Ti3In (space group Pm-3m) was studied in HSE03, where its calculated electronic band gap equals 0.00 eV.